Calculations on GeC in P3m1 (with the lattice vectors of SiC) with TPSS yield a density of states within about 0.2 eV of the Fermi level of 0.237 states/eV per atom. Calculations on FeIrMnGa in F-43m with SevenNet-0 (machine-learned potential) yield an energy of formation of -0.2 eV per atom. Calculations on C<sub>6</sub>H<sub>2</sub>F<sub>4</sub>O<sub>2</sub> in P2<sub>1</sub>/c (pressurized to 1 GPa) with r²SCAN+D3(BJ) (remark: doubtful) yield a hole mass (harmonic mean over directions) of 7.068 m_e. With MACE-MPA-0 (machine-learned potential), we obtain for Ni<sub>2</sub>Te<sub>3</sub> in R-3 an elastic constant C44 of 26.52 GPa, a Poisson's ratio (Hill average) of 0.301, a longitudinal speed of sound in a polycrystal of 3.619 km/s, a transverse speed of sound in a polycrystal of 1.930 km/s and an elastic Debye temperature of 230.4 K.